{"compound": "gaseous CoCp(SMe2)", "system": "name: (cyclopentadienyl)(dimethyl sulfide)cobalt", "method": "G0W0@ωB97X-D3(BJ)//ωB97X-D3(BJ)", "remark": "not checked against measurements", "BE of occupied level 25 (levels counted from the highest, degeneracies grouped) [eV]": 21.6, "BE of occupied level 26 (levels counted from the highest, degeneracies grouped) [eV]": 23.3, "BE of occupied level 27 (levels counted from the highest, degeneracies grouped) [eV]": 25.7, "BE of occupied level 28 (levels counted from the highest, degeneracies grouped) [eV]": 26.1}
{"compound": "gaseous Mn(iPr-amd)", "system": "name: (N,N'-diisopropylacetamidinato)manganese", "method": "G0W0@ωB97X-D3(BJ)//ωB97X-D3(BJ)", "remark": "not checked against measurements", "BE of occupied level 25 (levels counted from the highest, degeneracies grouped) [eV]": 14.7, "BE of occupied level 26 (levels counted from the highest, degeneracies grouped) [eV]": 15.2, "BE of occupied level 27 (levels counted from the highest, degeneracies grouped) [eV]": 16.1, "BE of occupied level 28 (levels counted from the highest, degeneracies grouped) [eV]": 16.7, "BE of occupied level 29 (levels counted from the highest, degeneracies grouped) [eV]": 17.3, "BE of occupied level 30 (levels counted from the highest, degeneracies grouped) [eV]": 18.7}
{"compound": "gaseous SiH(NEt2)2", "system": "name: bis(diethylamido)hydridosilicon", "method": "G0W0@ωB97X-D3(BJ)//ωB97X-D3(BJ)", "remark": "not checked against measurements", "BE of occupied level 25 (levels counted from the highest, degeneracies grouped) [eV]": 24.2, "BE of occupied level 26 (levels counted from the highest, degeneracies grouped) [eV]": 27.5}